PBEsol (partly with r2SCAN force constants) + T-matrix and Boltzmann transport gives Cr_Ga in 3C-GaP (q = -1, S = 4/2, without phonon–carrier scattering, n_def = 1×10²⁰ cm⁻³) (remark: the same calculation in r2SCAN missed its lab check on dopants that give free carriers; leaves out scattering by the defect's spin or reorientation; rough, as its electronic state depends on the k-points; sensitive to a small gap between the defect's levels) an average inverse relaxation time for phonon-defect scattering at 0.5 THz (mass term only) of 0.00071 ns⁻¹, an average inverse relaxation time for phonon-defect scattering at 1 THz (mass term only) of 0.013 ns⁻¹, an average inverse relaxation time for phonon-defect scattering at 1.5 THz (mass term only) of 0.082 ns⁻¹, an average inverse relaxation time for phonon-defect scattering at 2 THz (mass term only) of 0.40 ns⁻¹ and an average inverse relaxation time for phonon-defect scattering at 3 THz (mass term only) of 6.6 ns⁻¹. r2SCAN + T-matrix and Boltzmann transport gives Co_Al in wurtzite AlN in P6₃mc, No. 186 ([defect] = 1×10²⁰ cm⁻³, q = +2, ignoring scattering from mobile carriers) (remark: this method missed its lab check on dopants that give free carriers) an average inverse relaxation time for phonon-defect scattering at 2 THz (mass term only) of 0.18 ns⁻¹, an average inverse relaxation time for phonon-defect scattering at 3 THz (mass term only) of 1.1 ns⁻¹, an average inverse relaxation time for phonon-defect scattering at 4 THz (mass term only) of 4.8 ns⁻¹, an average inverse relaxation time for phonon-defect scattering at 6 THz (mass term only) of 72 ns⁻¹, an average inverse relaxation time for phonon-defect scattering at 8 THz (mass term only) of 55 ns⁻¹ and an average inverse relaxation time for phonon-defect scattering at 12 THz (mass term only) of 45 ns⁻¹. PBEsol (partly with r2SCAN force constants) + T-matrix and Boltzmann transport predicts that Ir on Si's site in β-Si3N4 in P63/m (charge +1, no free-carrier scattering, 1e20 defects/cm³) (remark: the same calculation in r2SCAN missed its lab check on dopants that give free carriers; this method makes the pure crystal's conductivity far too high) has an average inverse relaxation time for phonon-defect scattering at 2 THz (mass term only) of 9.8 ns⁻¹, an average inverse relaxation time for phonon-defect scattering at 3 THz (mass term only) of 130 ns⁻¹, an average inverse relaxation time for phonon-defect scattering at 4 THz (mass term only) of 450 ns⁻¹, an average inverse relaxation time for phonon-defect scattering at 6 THz (mass term only) of 130 ns⁻¹, an average inverse relaxation time for phonon-defect scattering at 8 THz (mass term only) of 79 ns⁻¹ and an average inverse relaxation time for phonon-defect scattering at 12 THz (mass term only) of 66 ns⁻¹. r2SCAN + T-matrix and Boltzmann transport gives Ca_C in diamond (C) (q = +2, S = 2/2, without phonon–carrier scattering, n_def = 1×10²⁰ cm⁻³) (remark: this method missed its lab check on dopants that give free carriers; leaves out scattering by the defect's spin or reorientation; rough, as its spin state depends on the k-points) an average inverse relaxation time for phonon-defect scattering at 4 THz (mass term only) of 0.27 ns⁻¹, an average inverse relaxation time for phonon-defect scattering at 6 THz (mass term only) of 1.7 ns⁻¹, an average inverse relaxation time for phonon-defect scattering at 8 THz (mass term only) of 8.1 ns⁻¹, an average inverse relaxation time for phonon-defect scattering at 12 THz (mass term only) of 160 ns⁻¹, an average inverse relaxation time for phonon-defect scattering at 16 THz (mass term only) of 130 ns⁻¹ and an average inverse relaxation time for phonon-defect scattering at 24 THz (mass term only) of 70 ns⁻¹.